{"compound": "hexagonal boron nitride", "system": "Be-for-B substitution paired with a Mg-for-B substitution (Be_B–Mg_B)", "method": "PBE0", "remark": "Be_B–Mg_B(0) has rearranged away from the named sites; Be_B–Mg_B(-1) has rearranged away from the named sites", "transition level above valence band (0/-1) [eV]": 2.02}
{"compound": "Ca2PdPtSn4", "space_group": "Amm2", "system": "(001) surface, ending in Ca over 2 Sn and Pd and, on the other side, ending in Ca over 2 Sn and Pt", "method": "r2SCAN", "mean surface energy [J/m²]": 0.63, "mean tensile surface stress averaged over directions [N/m]": 0.5}
{"compound": "ZrP2S7", "space_group": "Fddd", "system": "(100) surface, ending in S over S and S, from the bulk band edges", "method": "HSE06", "electron affinity [eV]": 4.39}
{"compound": "tetragonal Sr2ZnMoO6", "system": "Mn-for-Zn substitution (Mn_Zn)", "method": "r²SCAN with HSE06 band edges", "transition level above valence band (+2/+1) [eV]": 2.87, "transition level below conduction band (+2/+1) [eV]": 0.77, "transition level above valence band (+1/0) [eV]": 2.98, "transition level below conduction band (+1/0) [eV]": 0.67}
{"compound": "β-gallium sesquioxide", "space_group": "#12", "system": "Bi-for-Ga substitution (Bi_Ga), site 4i at 0.34 0 0.19, in the growth that favours it most", "method": "r²SCAN with HSE06 band edges", "remark": "further charges may be stable", "formation energy with Fermi level in mid gap [eV]": 1.92}
{"compound": "ZnScRhO4(001) surface", "space_group": "#74", "system": "top layer a half-occupied layer of Rh2O4, then Zn, from the bulk band edges", "method": "HSE06", "electron affinity [eV]": 4.26}
{"compound": "Sr2GaTaO6", "space_group": "I4/m", "system": "Ti on Ta's site", "method": "r²SCAN with HSE06 band edges", "zero phonon line (electron capture at charge 0) [eV]": 4.76, "relaxation energy (electron capture at charge 0) [eV]": 1.05, "mean phonon energy (electron capture at charge 0) [meV]": 54, "lower bound on the Huang Rhys factor (electron capture at charge 0)": 19.3, "classical barrier to nonradiative capture (electron capture at charge 0) [eV]": 3.28, "emission peak if radiative (electron capture at charge 0) [eV]": 3.71}
{"compound": "ZnBe2S3", "space_group": "#43", "system": "Cr-for-Zn substitution (Cr_Zn)", "method": "r²SCAN with HSE06 band edges", "unpaired electrons (charge +2)": 2, "unpaired electrons (charge +1)": 3, "unpaired electrons (charge 0)": 4, "unpaired electrons (charge -1)": 5}
{"compound": "Hf4NbC5(10-11) surface", "space_group": "#166", "system": "top layer Hf, then C, C and Nb", "method": "r2SCAN", "work function [eV]": 4.20}
{"compound": "YFe4Ge2(110) surface", "space_group": "#136", "system": "top layer Y2Ge2, then 2 Fe", "method": "r2SCAN", "work function [eV]": 3.68}
{"compound": "Ba3Hf2O7", "space_group": "#139", "system": "K-for-Ba substitution (K_Ba), site 4e at 0 0 0.19", "method": "r²SCAN with HSE06 band edges", "emission width at 300 K (electron capture at charge 0) [eV]": 0.61}
{"compound": "TlSbP2Se6", "space_group": "#4", "system": "F-for-Se substitution (F_Se), site 2a at 0.09 0.7 0.23", "method": "HSE06", "transition level above valence band (+1/-1) [eV]": 1.26, "transition level below conduction band (+1/-1) [eV]": 0.82}